Calculations on bromoform (CHBr3) in P6_3, No. 173 (external pressure of 3 GPa) with HSE06+D3 yield a theoretical Eg of 4.8 eV.
With r2SCAN, we obtain for MgHgPb2P4 in I-4 a ρ of 5.933 g/cm3, an average nearest-neighbor distance of 2.565 Å, a unit-cell edge length a of 5.985 Å, a c-axis lattice parameter of 11.93 Å and a mean bond length between the Pb site and its 4 nearest neighbours of 2.622 Å.
Calculations on Mg4SSe2Te in I-42m, No. 121 with PBEsol (remark: doubtful) yield a reciprocal of the direction-averaged inverse hole effective mass of 0.672 mₑ.
With PET-OMat-S (machine-learned potential), we obtain for Cd5Sn3 in P4/mmm, No. 123 a formation energy of 0.0 eV per atom.
With MACE-MPA-0+D3(BJ) (machine-learned potential), we obtain for Mo3SSe5 in Cm a V/N of 20 A^3/atom.
Calculations on CoPtSnU2 in Pmc2_1, No. 26 with LDA yield a magnetic moment of 0.5 μB/atom.
Calculations on Au3Cu4Si in P4/mmm, No. 123 with PET-OMat-S (machine-learned potential) yield an elastic stiffness constant C44 of 34.19 GPa, a Poisson's ratio νH in the Hill approximation of 0.419, an isotropic aggregate VP of 3.578 km/s, a S-wave velocity of the polycrystalline material of 1.334 km/s and a Debye temperature derived from elastic moduli of 185.3 K.
Calculations on Li3Na3NiO6Zn2 in P31m, No. 157 with PBEsol+SOC yield a magnetic moment of 0.1 μB/atom.